DFT results

Crystal & Functional & Remark & Dissociation enthalpy at 298 K [kJ/mol] & Reaction entropy at 298 K and 1 bar [J/(mol K)] \\
\hline
the gas-phase reaction [Li(NH2)]2 → 2 Li(NH2) & PBE0-D3(BJ) & not checked against measurements & 259.1 & 160 \\